Simulation summary

compound, symmetry, system, theory, density of states within about 0.4 eV of the Fermi energy [states/eV per atom], frequency of the highest optical mode at Γ in the computed cell [cm^-1], maximum site-projected spin moment [μ_B], strain energy per atom [meV per atom], tension-positive uniaxial stress [GPa]
L12 CrPd3, No. 221, -0.5% uniaxial strain along [001], r2SCAN, 1.107, 242.1, 3.570, 0.108, -0.477